According to transition-state theory on HSE06-D3(BJ)//r2SCAN+rVV10, the reaction O-MoOCl3* + H2S → O-MoOCl2(SH)* + HCl (co-reactant's ligand exchange; following O-H* + MoOCl4 → O-MoOCl3* + HCl; the grafted Mo is bonded to one O of the surface) on α-cristobalite SiO2(101) with single silanols (one OH per surface Si) at 4.9 per nm² (1.63 nm² cell) (remark: r2SCAN+rVV10 missed its lab check on barriers; the products lie above the transition state) has a log10(rate/s⁻¹) per free site from the gas at 1 Torr, 100 °C of 0.5, a log10(rate/s⁻¹) per free site from the gas at 1 Torr, 200 °C of 0.8, a log10(rate/s⁻¹) per free site from the gas at 1 Torr, 300 °C of 0.9, a log10(rate/s⁻¹) per free site from the gas at 1 Torr, 400 °C of 1.1, a lg(k/s⁻¹), adsorbed state → TS, at 100 °C of 5.5 and a lg(k/s⁻¹), adsorbed state → TS, at 200 °C of 6.9.
At the transition-state theory on RPBE//r2SCAN+rVV10 level, the etch step (*Si)2(*SiCl)Si• + COF2(g) → (*Si)2(*SiCl)SiF + COF(g) (the dangling bond taking F from COF2) on Si(100)-(2×1):Cl with one Cl per dimer atom (1.18 nm² cell) (remark: r2SCAN+rVV10 missed its lab check on barriers; semilocal DFT tends to lower or remove radicals' barriers) shows a log10(r/s⁻¹) for barrier crossing per vacant site from the gas at 1 Torr and 25 °C of -15.3, a log10(r/s⁻¹) for barrier crossing per vacant site from the gas at 1 Torr and 250 °C of -7.4 and a log10(r/s⁻¹) for barrier crossing per vacant site from the gas at 1 Torr and 600 °C of -2.9.
According to transition-state theory on ωB97M-V//r2SCAN+rVV10, the etch step (*Ge)2(*SiH)GeH + H2O(g) → (*Ge)(*SiH)GeH(OH) + *GeH (H2O breaking the Ge-Ge back bond) on 2×1-reconstructed Si0.5Ge0.5(100) surface, one H per dimer atom (1.22 nm² cell) (remark: r2SCAN+rVV10 missed its lab check on barriers; one random arrangement of the alloy) has a log10(rate/s⁻¹) per free site, from the gas at 1 Torr and 25 °C of -23.6, a log10(rate/s⁻¹) per free site, from the gas at 1 Torr and 250 °C of -12.4, a log10(rate/s⁻¹) per free site, from the gas at 1 Torr and 600 °C of -6.4, a log10 of the rate coefficient in s⁻¹ for crossing the activation barrier from the adsorbed state, 25 °C of -18.1 and a log10 of the rate coefficient in s⁻¹ for crossing the activation barrier from the adsorbed state, 250 °C of -5.6.